1. gaseous BeI2⁺, doublet, cation of: beryllium diiodide: ωB97X-D3(BJ) Be partial atomic charge (Hirshfeld) 0.34 e, least positive Hirshfeld partial charge among the iodine atoms 0.11 e, highest net charge on an individual iodine atom from Hirshfeld population analysis 0.55 e, Hirshfeld spin density on Be 0.00, lowest spin population on an individual iodine atom from Hirshfeld analysis 0.11, highest Hirshfeld-partitioned spin population at a single I center 0.89
2. gaseous BeBr2⁺, doublet, cation of: beryllium dibromide: ωB97X-D3(BJ) Be partial atomic charge (Hirshfeld) 0.44 e, least positive Hirshfeld partial charge among the bromine atoms 0.07 e, highest net charge on an individual bromine atom from Hirshfeld population analysis 0.49 e, Hirshfeld spin density on Be 0.00, lowest spin population on an individual bromine atom from Hirshfeld analysis 0.14, highest Hirshfeld-partitioned spin population at a single Br center 0.86
3. gaseous BeI⁻, singlet, anion of: beryllium monoiodide: ωB97X-D3(BJ) Be partial atomic charge (Hirshfeld) -0.48 e, I partial atomic charge (Hirshfeld) -0.52 e
4. gaseous BeS⁻, doublet, anion of: beryllium monosulfide: ωB97X-D3(BJ) Be partial atomic charge (Hirshfeld) -0.22 e, S partial atomic charge (Hirshfeld) -0.78 e, Hirshfeld spin density on Be 0.94, Hirshfeld spin density on S 0.07